Simulation summary

The reaction [C7H5O2]* + Hf(NMe2)4 → NMe2* + [C7H5O2]Hf(NMe2)3* (Hf(NMe2)4 = tetrakis(dimethylamido)hafnium) at a full inhibitor layer of benzoic acid (bound by PhCOOH + OH* → C7H5O2* + H2O; 5.0 per nm²) on amorphous HfO2 with 6.7 OH per nm² (1.19 nm² cell, gas at 10 Pa) was studied in transition-state theory on rev-vdW-DF2//r2SCAN+rVV10 (remark: not checked against measurements; from a constrained structure, not a true saddle; one patch of a glass that a learned potential made; with estimated vibrations), where its log10(k/s⁻¹) from the adsorbed state at 250 °C equals -59.3.
Within rev-vdW-DF2//r2SCAN+rVV10, the reaction O-H* + Hf(MeCp)2Me(OMe) → O-Hf(MeCp)2(OMe)* + CH4 (Hf(MeCp)2Me(OMe) = methoxo(methyl)bis(methylcyclopentadienyl)hafnium) on TiN(111) with θ(O) = 1 at the next N sites and θ(H) = 1/3 on top of the O (1.62 nm² supercell) (remark: not checked against measurements) is found to have an energy of the adsorbed products relative to the separated reactants of -1.79 eV, an energy of the separated products relative to the separated reactants of -1.58 eV and an energy of desorption of the volatile product of 0.21 eV.
The reaction HfCp2Me2 → C12H15Hf* + H* (by C-H scission; HfCp2Me2 = bis(cyclopentadienyl)dimethylhafnium) at a full inhibitor layer of aniline (bound by aniline → C6H6N* + ½ H2; 1.9 per nm²) on clean (0001) facet of Ru (1.57 nm² supercell) was studied in r2SCAN+rVV10, where its Bader net atomic charge of the reacting Ru at the saddle point equals 0.06 e, its Bader net atomic charge of the reacting C at the saddle point equals -0.26 e and its Bader net atomic charge of the reacting H at the saddle point equals 0.00 e.
Within transition-state theory on optB88-vdW//r2SCAN+rVV10, the reaction AlH3(NMe3) → AlH3* + NMe3 (AlH3(NMe3) = trihydrido(trimethylamine)aluminium) at a full inhibitor layer of (dimethylamino)trimethylsilane (bound by SiMe3(NMe2) + H* → SiC3H9* + C2H7N; 0.7 per nm²) on methyl-terminated amorphous SiO₂ with residual OH (2.8 Si-CH₃ and 1.4 OH per nm²), a model of SiOCH (1.45 nm² supercell, gas pressure 10 Pa) (remark: not checked against measurements; no saddle was found; one patch of a glass that a learned potential made; the products lie above the transition state; the slab may have a lower form; with estimated vibrations) is found to have a lg(r_net / s⁻¹) per site, competing pathways excluded, T = 150 °C of -3.4, a lg(r_net / s⁻¹) per site, competing pathways excluded, T = 250 °C of -2.3 and a lg(r_net / s⁻¹) per site, competing pathways excluded, T = 350 °C of -1.6.
Within rev-vdW-DF2//r2SCAN+rVV10, the reaction Ru(tmm)(CO)3 → Ru(tmm)(CO)2* + CO* (Ru(tmm)(CO)3 = tricarbonyl(trimethylenemethane)ruthenium) at a full inhibitor layer of acetylacetone (enol) (bound by Hacac → C5H7O2* + ½ H2; 2.7 per nm²), less one molecule per cell, on clean (111) facet of Cu (1.48 nm² supercell) (remark: not checked against measurements; an unconfirmed saddle; the inhibitors move aside, over an unknown barrier) is found to have a change in transition-state energy due to the inhibitor (inhibited − uninhibited, most favorable site on each) of 0.09 eV.
The reaction RuCp2 → Ru(C5H5)* + C5H5* (RuCp2 = bis(cyclopentadienyl)ruthenium) on tungsten (110) surface with an ordered (2×1) oxygen adlayer in three-fold hollows at half-monolayer coverage (1.13 nm² supercell, gas pressure 10 Pa) was studied in transition-state theory on rev-vdW-DF2//r2SCAN+rVV10 (remark: this method missed its lab check on sticking probabilities; a lower path may exist; the saddle may be that of another motion; with estimated vibrations), where its log10(k/s⁻¹) from the adsorbed state at 250 °C equals -2.6.
Within r2SCAN+rVV10, the reaction Ge-H* + Ru(tmm)(CO)3 → Ge-Ru(CO)3(tmm·H)* (Ru(tmm)(CO)3 = tricarbonyl(trimethylenemethane)ruthenium) on Si₀.₅Ge₀.₅(100) surface in which each Si–Ge dimer has OH on Si and H on Ge, with the OH alternating between the two sides of the row (1.22 nm² supercell) (remark: not checked against measurements; one random arrangement of the alloy) is found to have an energy of the adsorbed products relative to the separated reactants of -1.05 eV.